DFT results

reaction AlBrI2* → AlBrI* + I* on D023-ZrAl3(110)
functional: non-spin-polarized r²SCAN+rVV10//rev-vdW-DF2 in VASP
remark: the same calculation in rev-vdW-DF2 missed its lab check; these minima needn't be the lowest
forward activation energy from the local minimum immediately preceding the transition state: 0.029 eV
reverse Ea from the product-side minimum next to the TS: 0.233 eV

Ti(0001) (clean surface), Si atom (in C6H12NSi2; bonded to N and 3 C; one of 2 alike) of reacted SiMe3(NHSiMe3) (split into C6H12NSi2 (on Ti) and 7 × H (on Ti)), surface coverage 0.84 nm⁻²
functional: PBEsol ΔSCF on r²SCAN+rVV10 geometries
remark: not checked against measurements; other products may be lower
core-level Si 2p3/2 binding-energy shift (relative to Si bonded to N and 3 C in gaseous SiMe3(NHSiMe3), after adding the adsorbate-free surface's work function): -0.79 eV

amorphous In-Ga oxide (In:Ga = 1:5), nearest metal to an H on metal at an O vacancy holding one H (charge +1)
functional: LAK ΔSCF on r²SCAN geometries
remark: not checked against measurements; a learned potential made the glass; some sites aren't minima in HSE06; some sites include a lasting rearrangement of the glass
Ga 2p binding energy shift scatter (1σ, 24 sites where the selected atom is Ga): 0.35 eV

AlSb in F-43m, cleavage on the (110) plane, cut between atomic planes 2.18 Å apart, with Al and Sb outermost on both sides
functional: r2SCAN
energy per unit area to pull the two half-crystals rigidly apart by 0.15 Å: 0.048 J m-2
energy per unit area to pull the two half-crystals rigidly apart by 0.3 Å: 0.167 J m-2
energy per unit area to pull the two half-crystals rigidly apart by 0.45 Å: 0.330 J m-2
energy per unit area to pull the two half-crystals rigidly apart by 0.6 Å: 0.517 J m-2
energy per unit area to pull the two half-crystals rigidly apart by 0.7 Å: 0.646 J m-2
energy per unit area to pull the two half-crystals rigidly apart by 0.8 Å: 0.776 J m-2

Al₃Ru₂ in I4/mmm, tetragonal, freestanding 0.87 nm (110) film, 4-layer slab
functional: r2SCAN
remark: not checked against measurements
formation energy per atom relative to the parent bulk crystal at 0 K: 0.429 eV per atom
surface excess energy based on nominal area at 0 K: 2.21 J m-2

low-cristobalite SiO₂(101) with 4.9 single silanol groups per square nanometre, reaction O-Ni(C5H5)* + HCOOH → O-Ni(O2CH)* + CpH (co-reactant's ligand exchange; following O-H* + NiCp2 → O-Ni(C5H5)* + CpH; the grafted Ni is bonded to one O of the surface), surface cell area 1.63 nm²
functional: RPBE//r²SCAN+rVV10
remark: not checked against measurements
reactant adsorption energy (negative if bound): -0.06 eV
reaction energy ΔE, separated reactants → separated products: 0.77 eV
reaction energy from separated reactants to separated products, best site found: 0.46 eV
energy of the adsorbed products relative to the separated reactants, before desorption: -0.02 eV
energy required to desorb the gaseous product: 0.79 eV

wurtzite ZnO, nitrogen dopant on an oxygen site complexed with a gallium dopant on a zinc site, charge +1, spin 1/2, about Cs symmetry, nucleus: Zn with 3 O at 1.96 to 1.99 Å and 1 N at 2.00 Å, 2.0 Å from the atom with the most spin, mean of 2 alike
functional: DD-PBE0 on HSE06 geometries
remark: the isotropic part lacks core polarization
⁶⁷Zn isotropic hyperfine interaction A_iso: -15.7 MHz
axial hyperfine parameter b(⁶⁷Zn) (where A∥ = a + 2b): 2.86 MHz

aqueous conversion of [La(SO4)(H2O)8]⁺ (capped square antiprismatic, singlet, ligand bound by 1 sulfuryl O) to [La(SO4)(H2O)7]⁺ (capped square antiprismatic, singlet, ligand bound by 2 sulfuryl O), balanced by liquid water; ligand, in any protonation state: sulfate
functional: r²SCAN-D4/SMD//B3LYP-D4 with no outer waters
remark: not checked against measurements
change in standard Gibbs free energy at 25 °C: -13.0 kJ mol⁻¹